ωB97M-V//r2SCAN+rVV10 with a CCSD(T) cluster correction gives the ligand transfer F* + SiHCl(CH3)2 → H* + SiFCl(CH3)2, which hands H to a top Si atom (originally bonded to 3 O and 1 F) on α-cristobalite SiO2(101) with 4.9 F per nm² (1.63 nm² cell) (remark: r2SCAN+rVV10 missed its lab check on barriers) an intrinsic activation energy (relative to the adsorbed reactant) of 1.99 eV, a transition state energy with respect to the separated reactants of 1.59 eV, a reverse barrier from the adsorbed products of 2.01 eV and an overall barrier height with desorption, max(Ej − Ei) for state j after state i of 1.99 eV.
optB88-vdW//rev-vdW-DF2 gives a layer of atomically adsorbed C on θ-CuAl2(101) terminated by both Al and Cu (lateral cell area: 1.41 nm²) (remark: not checked against measurements; the surface itself rearranges; lies above a mixture of thinner and denser layers in rev-vdW-DF2) a ΔEf per adsorbate at 2.1 nm^-2 vs. CH4(g) and H2(g), mean of 1.98 eV, a ΔEf per adsorbate at 4.3 nm^-2 vs. CH4(g) and H2(g), mean of 1.92 eV and a ΔEf per adsorbate at 6.4 nm^-2 vs. CH4(g) and H2(g), mean of 1.93 eV.
HSE06 at r2SCAN's lattice predicts that B on Si's site next to a vacancy of O in HfSiO4 (I41/amd) (charge 0, Cs symmetry, local vibrational mode: the highest of 2) (remark: its lab check passed, but had no case like this) has a mode frequency (harmonic) of 1244 1/cm.
LDA gives wurtzite BeO with Mg on 41.7% of the cation sites (stress-free, one quasi-random Be28Mg20O48 cell, uniform polarization reversal through the layered hexagonal structure) (remark: the same calculation in r2SCAN+rVV10 missed its lab check; real films switch at far lower fields) a forward-switching intrinsic Ec, from the steepest gradient of the energy–polarization path of 32.7 MV/cm and a backward intrinsic coercive field (maximum-slope estimate from the switching path) of 40.2 MV/cm.
r2SCAN on HSE06 geometries gives a defect pair of Sc incorporated on the Si sublattice and a C self-interstitial in 4H-SiC (P63mc) (4H polytype, charge -2, spin 1/2, on the quasi-cubic site of Si, about Cs symmetry, nucleus: C with 4 Si at 1.86 to 1.94 Å, 2.69 Å from the atom with the most spin, mean of 2 alike) (remark: in a test radical the isotropic part was over 25% off the all-electron value) a ¹³C isotropic hyperfine parameter a_iso of 39.2 MHz and a dipolar ¹³C hyperfine coupling constant T (A∥ = a_iso + 2T) of 2.89 MHz.
r²SCAN gives an O atom (bonded to 2 In and 2 Zn; 3.08 Å from the defect) at an O vacancy holding two H (charge 0; as two H on metals; the missing O was bonded to 1 In and 2 Zn; nearest metals Zn at 2.0 Å, In at 2.1 Å, Zn at 2.3 Å, In at 3.4 Å and In at 3.4 Å) in In-Zn-O in the amorphous phase (In:Zn at. ratio 2:1) (remark: not checked against measurements; a learned potential made the glass; with the core hole its sign may differ) an initial-state O 1s binding energy relative to the average for oxygen in the defect-free film of -0.24 eV and a change in the atom's initial-state O 1s binding energy on introducing the defect of -0.01 eV.
HISS gives V_O in amorphous In-Ga-Zn-O (In:Ga:Zn = 1:3:6 at. ratio) (site-averaged value) (remark: a learned potential made the glass; not checked against measurements; some of its traps are shallow in r2SCAN, and may ionise in a larger cell) an E_CBM - E(2+/0) of 0.35 eV and a +2/0 defect level depth below the conduction band edge (positive = below EC), after any hop to a lower-energy site in each charge state of 0.27 eV.
optB86b-vdW on r2SCAN geometries predicts that Mn on Ni's site in Ni2Al3 (P-3m1) (remark: not checked against measurements) has a solution energy of Mn relative to bulk Mn and bulk Ni of 1.82 eV.
optB88-vdW on rev-vdW-DF2 geometries gives an ordered monolayer of the phosphonic acid C11H25O4P (R-PO(OH)2 → RPO3H* + ½ H2, R = 11-hydroxyundecyl) on bare Ag(111) (4.63 molecules per nm², 1 per cell) (remark: this kind of calculation missed its lab check; such changes were mostly too negative; noisy by about 0.05 eV) a work-function modification Δϕ due to the coating of -0.30 eV.
HSE06-D3(BJ) on r2SCAN+rVV10 geometries predicts that the AbC BaC-stacked antiparallel heterobilayer of CdI2-type ZnCl2 (top) and HfS2 (bottom) (sites labeled bottom to top, uppercase for anions and lowercase for cations, strained to the same lattice parameter) (remark: not checked against measurements; sensitive to the layer spacing, which this method didn't relax) has a total energy minus that of the AbC AcB-stacked structure of 8.60 meV per unit cell.
HSE06 on r2SCAN geometries gives an extra Ir atom in amorphous TiO2 (charge +3, mean over cells) (remark: not checked against measurements; a learned potential made the glass) an Em for migration 10 Å away from the lowest-energy site of 3.30 eV.
harmonic transition-state theory on rev-vdW-DF2 gives the reaction Co(EtCp)2* + H* → Co(EtCp)* + EtCpH* on Co(0001) (EtCpH: 1-ethylcyclopentadiene) (remark: this method missed its lab check on barriers; the path may rise further; an H atom lies under the surface at this top, so a lower path may exist; only an estimate, as no saddle converged) a 200 °C forward rate constant per site at unit coverages, log10(k/s⁻¹) of -0.7, a 300 °C forward rate constant per site at unit coverages, log10(k/s⁻¹) of 1.6, a 400 °C forward rate constant per site at unit coverages, log10(k/s⁻¹) of 3.2 and a log10 of the reverse rate constant in s⁻¹ at 300 °C, per site at unit coverages of -4.4.